DFT results

According to HSE06 on r2SCAN geometries, an O atom (bonded to 3 In and 1 Zn; 3.79 Å from the defect) at an O vacancy holding two H (charge +2; as one H on metal and a hydroxyl; the missing O was bonded to 1 In, 1 Ga and 1 Zn; nearest metals Zn at 1.9 Å, In at 2.1 Å, Ga at 2.7 Å, Zn at 3.4 Å and Zn at 3.4 Å) in underdense amorphous InGaZnO4 of density 5.53 g/cm³ (remark: such values missed their lab check; a learned potential made the glass) has a C_Q(¹⁷O) of 2.45 MHz.